Computed values

crystal  case  method  remark  result
threefold-coordinated Ga atom with one dangling bond and three N neighbours, near the interface between HfO₂ and GaN(0001)  0.7 Å into the GaN from interface 1, the Ga face, (0001), of GaN against HfO2, total charge 0, reaction: Ga• + H2 → Ga-H + H  HSE06 hybrid DFT  one path at one site in one model; the released atom ends up bonded, not free; a doubtful saddle; no saddle lies above both ends; not checked against measurements  energy of the transition state with respect to the neutral dangling bond plus free H₂ 1.18 eV
an N dangling bond (backed by three Ga) near the interface of Al2SiO5 on GaN(0001)  1.1 Å into the GaN from interface 2, the N face, (000-1), of GaN against Al2SiO5, total charge 0, reaction: N• + H2 → N-H + H  HSE06 hybrid DFT  one path at one site in one model; the released atom ends up bonded, not free; a doubtful saddle; no saddle lies above both ends; not checked against measurements  energy of the transition state with respect to the neutral dangling bond plus free H₂ 0.75 eV
a Si dangling bond (backed by two Si and one Ge) near the interface of nitrided SiO2 on Si0.75Ge0.25(110) strained to Si  0.6 Å into the Si0.75Ge0.25 from interface 1, total charge 0, reaction: Si• + H2 → Si-H + H  HISS  one path at one site in one model; the released atom ends up bonded, not free; an end point may not be fully relaxed; more than one step, with one saddle converged; the same calculation in HSE06 missed its lab check  energy of the transition state with respect to the neutral dangling bond plus free H₂ 1.29 eV
Si₄O₅N₂ on Si(001)  Si dangling bond (backed by three Si, a centre of the Pb family) near the interface, 0.9 Å into the Si from interface 1, total charge 0, reaction: Si• + H2 → Si-H + H  RPBE  one path at one site in one model; the released atom ends up bonded, not free; the same calculation in HSE06 missed its lab check  energy of the transition state with respect to the neutral dangling bond plus free H₂ 1.09 eV; final-state energy relative to the isolated neutral dangling bond and gas-phase H₂ 0.83 eV; reaction energy referenced to isolated reactants, with the products fully separated 1.55 eV
unsaturated Ge bond with Ge_2Si back-bonds near the SiO₂/Si₀.₂₅Ge₀.₇₅(001) interface, Si₀.₂₅Ge₀.₇₅ being strain-free  0.5 Å into the Si0.25Ge0.75 from interface 2, total charge 0, reaction: Ge• + H2 → Ge-H + H  LC-ωPBE  one path at one site in one model; the released atom ends up bonded, not free; the same calculation in HSE06 missed its lab check  energy of the transition state with respect to the neutral dangling bond plus free H₂ 1.38 eV; final-state energy relative to the isolated neutral dangling bond and gas-phase H₂ -0.15 eV; reaction energy referenced to isolated reactants, with the products fully separated 1.10 eV
N-Si2 dangling bond near the polar Al₀.₂₅Ga₀.₇₅N/Si₃N₄ interfaces  3.3 Å into the amorphous Si3N4 from interface 2, the N face, (000-1), of Al0.25Ga0.75N against Si3N4, total charge 0, reaction: N• + H2 → N-H + H  HISS  one path at one site in one model; the released atom ends up bonded, not free; an end point may not be fully relaxed; more than one step, with one saddle converged; not checked against measurements  energy of the transition state with respect to the neutral dangling bond plus free H₂ 1.09 eV
near-interface C dangling bond with three Si back-bonds at Al₂O₃/4H-SiC(0001)  0.9 Å into the 4H-SiC from interface 2, the C face, (000-1), of 4H-SiC against Al2O3, total charge 0, reaction: C• + H2 → C-H + H  r²SCAN+rVV10  one path at one site in one model; the released atom ends up bonded, not free; the same calculation in HSE06 missed its lab check  energy of the transition state with respect to the neutral dangling bond plus free H₂ 0.79 eV; reaction energy referenced to isolated reactants, with the products fully separated 0.40 eV
undercoordinated N atom with a dangling bond and back bonds to two Ga and one Al near the interface between Al₂O₃ and (0001) Al₀.₂₅Ga₀.₇₅N  1.1 Å into the Al0.25Ga0.75N from interface 2, the N face, (000-1), of Al0.25Ga0.75N against Al2O3, total charge 0, reaction: N• + H2 → N-H + H  HSE06 hybrid DFT  one path at one site in one model; a doubtful saddle; no saddle lies above both ends; not checked against measurements  energy of the transition state with respect to the neutral dangling bond plus free H₂ 0.85 eV
silicon dangling bond with back bonds to two silicon atoms and one oxygen atom near the interface of HfO₂/nitrided SiO₂ on (001) silicon  0.4 Å into the Si from interface 4, the lower (001) face of Si against SiO2, total charge 0, reaction: Si• + H2 → Si-H + H  HISS  one path at one site in one model; the released atom ends up bonded, not free; more than one step, with one saddle converged; the same calculation in HSE06 missed its lab check  energy of the transition state with respect to the neutral dangling bond plus free H₂ 0.97 eV
a Si dangling bond (backed by two C and one N) near the interface of nitrided SiO2 on 4H-SiC(11-20)  0.6 Å into the 4H-SiC from interface 1, total charge 0, reaction: Si• + H2 → Si-H + H  RPBE  one path at one site in one model; a doubtful saddle; no saddle lies above both ends; the same calculation in HSE06 missed its lab check  energy of the transition state with respect to the neutral dangling bond plus free H₂ 1.15 eV
•N≡Ga3 center near the SiO₂ interface with polar GaN surfaces  0.8 Å into the GaN from interface 2, the N face, (000-1), of GaN against SiO2, total charge 0, reaction: N• + H2 → N-H + H  r²SCAN+rVV10  one path at one site in one model; a higher saddle may be missing; not checked against measurements  energy of the transition state with respect to the neutral dangling bond plus free H₂ 0.49 eV
unsaturated Ga bond with As_2O back-bonds near the interface of Al₂O₃ on cation-terminated In₀.₅Ga₀.₅As(001)  0.5 Å into the In0.5Ga0.5As from interface 2, the lower cation-terminated (001) face of In0.5Ga0.5As against Al2O3, total charge 0, reaction: Ga• + H2 → Ga-H + H  HSE06 hybrid DFT  one path at one site in one model; the released atom ends up bonded, not free; not checked against measurements  energy of the transition state with respect to the neutral dangling bond plus free H₂ 1.13 eV; final-state energy relative to the isolated neutral dangling bond and gas-phase H₂ 1.05 eV; reaction energy referenced to isolated reactants, with the products fully separated 1.54 eV
N-Si2 dangling bond near the polar GaN/Si₃N₄ interfaces  1.8 Å into the amorphous Si3N4 from interface 2, the N face, (000-1), of GaN against Si3N4, total charge 0, reaction: among the atoms of N• + H2, a step that breaks N-H and N-H and forms N-H  LC-ωPBE  one path at one site in one model; a more direct path may be much lower; an end point may not be fully relaxed; more than one step, with one saddle converged; not checked against measurements  energy of the transition state with respect to the neutral dangling bond plus free H₂ 0.16 eV
•N=Si2 center near the interface of Si₂N₂O on Si(001)  4.6 Å into the amorphous Si2N2O from interface 1, total charge 0, reaction: N• + H2 → N-H + H  HSE06 hybrid DFT  one path at one site in one model; not checked against measurements  energy of the transition state with respect to the neutral dangling bond plus free H₂ 0.65 eV; final-state energy relative to the isolated neutral dangling bond and gas-phase H₂ 0.12 eV; reaction energy referenced to isolated reactants, with the products fully separated -0.12 eV
SiO₂ on Si₀.₅Ge₀.₅(001) pseudomorphic to Si  Si dangling bond (backed by two Si and one Ge, a centre of the Pb family) near the interface, 0.9 Å into the Si0.5Ge0.5 from interface 1, total charge 0, reaction: Si• + H2 → Si-H + H  RPBE  one path at one site in one model; the released atom ends up bonded, not free; the same calculation in HSE06 missed its lab check  energy of the transition state with respect to the neutral dangling bond plus free H₂ 1.62 eV; reaction energy referenced to isolated reactants, with the products fully separated 1.35 eV
•N=Si2 center near the interface of Si₃N₄ on Si(001)  4.3 Å into the amorphous Si3N4 from interface 2, total charge 0, reaction: N• + H2 → N-H + H  HISS  one path at one site in one model; not checked against measurements  energy of the transition state with respect to the neutral dangling bond plus free H₂ 0.56 eV; final-state energy relative to the isolated neutral dangling bond and gas-phase H₂ -0.23 eV; reaction energy referenced to isolated reactants, with the products fully separated -0.50 eV